compound	space group	case	theory	remark	magnetic moment per atom [μB/atom]
monoclinic MnFe₅CoGe	#8	-	hybrid DFT (HSE06)	-	2.36
BaMoSe3	P63/mmc	at 2 GPa	MS1	-	0.28
Ag2FeSnS4	Fmm2	+1% biaxial strain in the (001) plane	DFT (PBEsol)	-	0.00
trigonal CrVTiN₃	#156	-	SOGGA11	not the ground state	0.36
orthorhombic NiPd₃	#65	-	DFT (LDA)	-	0.40
tetragonal Ru₃Co₂NiAl₂	#123	-	DFT (PBEsol)	-	0.28
orthorhombic FeMnPtAu₅	#25	-	SOGGA	-	0.88
triclinic CrAs₂S₄	#2	-	hybrid DFT (HSE06)	-	0.00